{"formula": "clean (-111)-oriented monoclinic ZrO2 surface", "case": "Cl atom (bonded to Si) of intact adsorbed SiH2Cl2, areal coverage of 0.75 per square nanometer", "xc": "r²SCAN ΔSCF on r²SCAN+rVV10 geometries", "remark": "not checked against measurements; at best metastable, as a reacted form is lower", "Cl 2p3/2 binding energy shift relative to Cl bonded to Si in gas-phase SiH2Cl2 [eV]": -3.10, "ΔBE_initial(Cl 2p3/2) vs. Cl bonded to Si in SiH2Cl2(g) [eV]": -1.59, "screening contribution to the Cl 2p3/2 binding energy shift with respect to Cl bound to Si in gaseous SiH2Cl2 [eV]": -1.51}
{"formula": "Ge DB backed by three Ge atoms near the Ge(001)/HfO2 interface", "case": "0.7 Å into the Ge from interface 2, the lower (001) face of Ge against HfO2, total charge +1, reaction: Ge-H → bare Ge + H in a nearby bond", "xc": "HSE06 + transition-state theory with a kT/h prefactor", "remark": "one path at one site in one model; an end point may not be fully relaxed; the path dips below its end; a carrier stays in the bands, so the reacting atoms have another charge; not checked against measurements", "log10(k_rev/s⁻¹) with zero-point energy correction at 125 °C": 9.3, "log10(k_rev/s⁻¹) with zero-point energy correction at 400 °C": 11.0}